compound  system  functional  remark  ΔE_elec of reaction [eV]  ΔrG at 200 °C, pi = 1 bar for every gas [eV]  ΔrG at 300 °C, pi = 1 bar for every gas [eV]  ΔrG at 400 °C, pi = 1 bar for every gas [eV]
reaction Ni(CH2CHCH2)Cp(g) + 2 chd(g) → Ni(s) + 10/3 C6H6(g) + 3 H2(g)  chd: 1,3-cyclohexadiene  optB88-vdW//rev-vdW-DF2  this method missed its lab check, putting depositions too far uphill  -1.88  -4.15  -4.51  -4.88